| Compound | Space group | System | Method | Mean atomic volume [Å³ per atom] |
|---|---|---|---|---|
| VTiSi$_4$ | Amm2 | - | PBEsol | 13.4 |
| ordered Sn$_{0.5}$Ge$_{0.5}$ | P6$_3$mc | - | r2SCAN | 28.6 |
| Co$_4$Al$_3$Fe | Im$\bar{3}$m | - | PBE | 11.5 |
| ordered Sc$_{0.5}$Al$_{0.5}$N | P4/mmm | +1.6% equibiaxial strain in (110) | MACE-MPA-0 (machine-learned potential) | 10.4 |